When cubic LiSc₃C (Pm3̄m) is calculated with r2SCAN, the net magnetization is 0.00 μB per atom. When orthorhombic ZrNbAs (Pnma) is calculated with r2SCAN, the net magnetization is 0.00 μB per atom. When rhombohedral NbGeAs₃ (R3m) is calculated with HSE06, the net magnetization is 0.00 μB per atom. When trigonal Ti₂Mo₉Tc (P3̄m1) is calculated with r2SCAN, the net magnetization is 0.00 μB per atom. When monoclinic CuAsP (P2₁/c) is calculated with PBEsol, the net magnetization is 0.00 μB per atom. We ran r2SCAN+U on AlMo(BO3)2 (R-3) and found that its net magnetization is 0.00 μB per atom. We ran r2SCAN+rVV10 on orthorhombic Ag₂GeTe₃ (Cmc2₁) and found that its net magnetization is 0.00 μB per atom. When tetragonal Fe₃Co₉Si₄ (I4/mmm) is calculated with r2SCAN, the net magnetization is 1.31 μB per atom. We ran r2SCAN+rVV10 on TiTa2S6 (P-31m) and found that its net magnetization is 0.00 μB per atom. When Ba4Zr3TiO12 (P4/mmm) is calculated with r2SCAN, the net magnetization is 0.00 μB per atom. When rhombohedral NaTlCl₂ (R3̄m) is calculated with r2SCAN+rVV10, the net magnetization is 0.00 μB per atom. When 1T-TaSe₂ is calculated with optB86b-vdW, the net magnetization is 0.00 μB per atom. We ran r2SCAN on V2MoC3 (P-6m2) and found that its net magnetization is 0.00 μB per atom. We ran r2SCANh on Ba2SrRuH6O (P4/mbm) and found that its net magnetization is 0.00 μB per atom. We ran r2SCAN on tetragonal Na₂MgGeTe₄ (I4̄) and found that its net magnetization is 0.00 μB per atom. We ran r2SCAN+rVV10 on rhombohedral SbO₂ (R32) and found that its net magnetization is 0.00 μB per atom.